4H-silicon carbide (P63mc), (B(C)–Ga(Si)) defect complex, 4H polytype, charge -1, spin 1/2, on the hexagonal site of Si and the quasi-cubic site of C, about Cs symmetry, nucleus: Si with 3 C at 1.89 to 1.90 Å and 1 B at 1.91 Å, 1.91 Å from the atom with the most spin; HSE (remark: the isotropic part lacks core polarization); smallest-magnitude principal value of the ²⁹Si hyperfine tensor: 19.2 MHz; ²⁹Si A-tensor principal component of second-largest magnitude: 20.8 MHz; ²⁹Si A-tensor eigenvalue of greatest magnitude: 22.8 MHz